r2SCAN+rVV10 with HSE06 band edges gives lithium substituting for beryllium in K4BeP2 (space group No. 166) (remark: further charges may be stable) a transition level ε(0/-) measured from the VBM of 1.11 eV and a transition level ε(0/-) measured down from the CBM of 0.77 eV. r²SCAN gives a pair made of calcium substituting for aluminum and nitrogen substituting for oxygen in alpha-aluminum(III) oxide (space group No. 167) a transition level ε(0/-) measured from the VBM of 1.35 eV and a transition level ε(-/2-) measured from the VBM of 3.45 eV. HSE gives the hydrogen interstitial in scheelite-type SrZnF4 a transition level ε(+/-) measured from the VBM of 5.49 eV and a transition level ε(+/-) measured down from the CBM of 2.11 eV. HSE predicts that interstitial H in ZnIn2TeSe3 (space group P1) has a transition level ε(+/-) measured from the VBM of 1.48 eV and a transition level ε(+/-) measured down from the CBM of 0.18 eV. r2SCAN+rVV10 with HSE06 band edges predicts that nitrogen substituting for selenium in diarsenic triselenide (space group No. 62) (4c site (0.21, 0.25, 0.31)) (remark: further charges may be stable; The perfect crystal gains by a distortion that a defect or a carrier set off in another calculation, so it is probably unstable at 0 K, and these numbers are for the undistorted form) has a transition level ε(+/-) measured from the VBM of 0.08 eV and a transition level ε(+/-) measured down from the CBM of 1.20 eV. r2SCAN+rVV10 with HSE06 band edges gives a tungsten vacancy defect in W3Se4S2 (space group No. 187) (2h site at (1/3, 2/3, 0.32)) (remark: The perfect crystal gains by a distortion that a defect or a carrier set off in another calculation, so it is probably unstable at 0 K, and these numbers are for the undistorted form) a transition level ε(0/-) measured from the VBM of 0.77 eV and a transition level ε(0/-) measured down from the CBM of 0.30 eV. r2SCAN with HSE06 band edges predicts that arsenic substituting for sulfur in RhSnS (space group No. 14) has a transition level ε(0/-) measured from the VBM of 0.01 eV and a transition level ε(0/-) measured down from the CBM of 0.55 eV. HSE predicts that a beryllium-on-aluminum antisite in La3BeAlS7 (space group No. 173) has a transition level ε(+/-) measured from the VBM of 0.30 eV and a transition level ε(+/-) measured down from the CBM of 2.71 eV. r²SCAN predicts that a pair made of yttrium substituting for zirconium and the hydrogen interstitial in zirconium(IV) silicate (space group No. 141) has a transition level ε(0/2-) measured from the VBM of 4.19 eV. r²SCAN predicts that a pair made of phosphorus substituting for nitrogen and the nitrogen self-interstitial in wurtzite gallium mononitride has a transition level ε(+/0) measured from the VBM of 1.11 eV and a transition level ε(0/-) measured from the VBM of 2.30 eV. r2SCAN with HSE06 band edges predicts that fluorine substituting for selenium in YSc3Se6 (space group No. 11) (on the 2e position, fractional coordinates 0.45, 0.25, 0.11) has a transition level ε(+/0) measured from the VBM of 1.14 eV and a transition level ε(+/0) measured down from the CBM of 0.03 eV. HSE gives the hydrogen interstitial in tetragonal Sr2ZnMoO6 (remark: further charges may be stable) a transition level ε(+/0) measured from the VBM of 3.29 eV and a transition level ε(+/0) measured down from the CBM of 0.35 eV. DD-RSH-CAM predicts that a magnesium-on-barium antisite in Ba2MgMoO6 (space group No. 225) has a transition level ε(0/-) measured from the VBM of 3.95 eV and a transition level ε(0/-) measured down from the CBM of 0.54 eV. r2SCAN+rVV10 with HSE06 band edges predicts that nitrogen substituting for tellurium in GaAlTe3 (space group No. 9) (on the 4a site, fractional coordinates 0.36, 0.42, 0.62) has a transition level ε(0/-) measured from the VBM of 0.04 eV and a transition level ε(0/-) measured down from the CBM of 1.36 eV. HSE predicts that promethium substituting for magnesium in columbite-type magnesium metaniobate (remark: further charges may be stable; 4f levels left out) has a transition level ε(+/0) measured from the VBM of 4.40 eV and a transition level ε(+/0) measured down from the CBM of 0.91 eV. HSE predicts that interstitial Pt in α-quartz SiO2 (space group P3221) has a transition level ε(2+/+) measured from the VBM of 1.71 eV, a transition level ε(2+/+) measured down from the CBM of 6.10 eV, a transition level ε(+/0) measured from the VBM of 3.59 eV, a transition level ε(+/0) measured down from the CBM of 4.21 eV, a transition level ε(0/2-) measured from the VBM of 6.25 eV and a transition level ε(0/2-) measured down from the CBM of 1.56 eV. HSE predicts that interstitial O in tetragonal scheelite BiVO4 (space group I41/a) (remark: further charges may be stable) has a transition level ε(2+/0) measured from the VBM of 0.86 eV, a transition level ε(2+/0) measured down from the CBM of 2.42 eV, a transition level ε(0/2-) measured from the VBM of 1.76 eV and a transition level ε(0/2-) measured down from the CBM of 1.53 eV. r2SCAN with HSE06 band edges gives bismuth substituting for lead in lead(II) zirconate (space group No. 55) (Wyck. 4h, x/a = 0.19, y/b = 0.12, z/c = 0.5) a transition level ε(+/0) measured from the VBM of 3.25 eV, a transition level ε(+/0) measured down from the CBM of 0.61 eV, a transition level ε(0/-) measured from the VBM of 3.28 eV, a transition level ε(0/-) measured down from the CBM of 0.58 eV, a transition level ε(-/3-) measured from the VBM of 3.34 eV and a transition level ε(-/3-) measured down from the CBM of 0.52 eV. HSE gives nitrogen substituting for sulfur in Ag2In2Te3S (space group No. 5) a transition level ε(0/-) measured from the VBM of 0.04 eV and a transition level ε(0/-) measured down from the CBM of 1.02 eV. HSE gives a pair made of sulfur substituting for oxygen and scandium substituting for hafnium in monoclinic hafnium(IV) oxide (space group No. 14) (remark: S_O–Sc_Hf(+5) may not be converged; a level of S_O–Sc_Hf may be missing) a transition level ε(5+/3+) measured from the VBM of 1.31 eV and a transition level ε(5+/3+) measured down from the CBM of 4.38 eV. HSE predicts that a tellurium-on-cadmium antisite in MgCdTe2 (space group No. 160) has a transition level ε(2+/+) measured from the VBM of 0.28 eV, a transition level ε(2+/+) measured down from the CBM of 1.94 eV, a transition level ε(+/0) measured from the VBM of 0.58 eV, a transition level ε(+/0) measured down from the CBM of 1.64 eV, a transition level ε(0/2-) measured from the VBM of 1.59 eV and a transition level ε(0/2-) measured down from the CBM of 0.63 eV. r2SCAN with HSE06 band edges gives an oxygen vacancy defect in tetragonal strontium hafnium oxide (space group No. 140) (on the 4a site, fractional coordinates 0, 0, 0.25) (remark: further charges may be stable; The perfect crystal gains by a distortion that a defect or a carrier set off in another calculation, so it is probably unstable at 0 K, and these numbers are for the undistorted form) a transition level ε(2+/+) measured from the VBM of 3.47 eV and a transition level ε(2+/+) measured down from the CBM of 2.26 eV. r²SCAN predicts that a pair made of hafnium substituting for indium and tungsten substituting for indium in indium gallium zinc oxide (space group No. 10) (ordered alloy) has a transition level ε(3+/2+) measured from the VBM of 1.52 eV. HSE predicts that niobium substituting for molybdenum in Sr3MoO6 (space group No. 14) has a transition level ε(+/-) measured from the VBM of 1.18 eV and a transition level ε(+/-) measured down from the CBM of 2.52 eV. r²SCAN gives Na on Cd's site next to a vacancy of Cd in zinc-blende CdTe (space group F-43m) a transition level ε(-/3-) measured from the VBM of 0.81 eV. DD-RSH-CAM gives sodium substituting for gallium in zincblende gallium monoarsenide (remark: further charges may be stable) a transition level ε(0/-) measured from the VBM of 0.53 eV, a transition level ε(0/-) measured down from the CBM of 1.00 eV, a transition level ε(-/2-) measured from the VBM of 0.78 eV and a transition level ε(-/2-) measured down from the CBM of 0.75 eV. HSE predicts that the hydrogen interstitial in CuHg2BS4 (space group No. 82) has a transition level ε(+/0) measured from the VBM of 1.25 eV and a transition level ε(+/0) measured down from the CBM of 0.00 eV. HSE predicts that interstitial F in NH4CsF2 (space group Pnma) has a transition level ε(+/0) measured from the VBM of 2.54 eV, a transition level ε(+/0) measured down from the CBM of 5.18 eV, a transition level ε(0/-) measured from the VBM of 2.81 eV and a transition level ε(0/-) measured down from the CBM of 4.91 eV. r2SCAN with HSE06 band edges predicts that the iron interstitial in lead zirconate titanate 50/50 (space group No. 160) (remark: further charges may be stable) has a transition level ε(+/0) measured from the VBM of 3.11 eV and a transition level ε(+/0) measured down from the CBM of 0.78 eV. HSE gives a barium vacancy defect in Ba2ZnSb2 (space group No. 72) a transition level ε(0/-) measured from the VBM of 0.02 eV, a transition level ε(0/-) measured down from the CBM of 0.78 eV, a transition level ε(-/2-) measured from the VBM of 0.07 eV and a transition level ε(-/2-) measured down from the CBM of 0.72 eV. r2SCAN+rVV10 with HSE06 band edges gives germanium substituting for antimony in Ca2AuSb (space group No. 225) a transition level ε(0/-) measured from the VBM of 0.00 eV and a transition level ε(0/-) measured down from the CBM of 0.36 eV. r2SCAN with HSE06 band edges predicts that the silver self-interstitial in delafossite AgRhO2 (space group No. 166) has a transition level ε(+/0) measured from the VBM of 2.05 eV and a transition level ε(+/0) measured down from the CBM of 0.06 eV.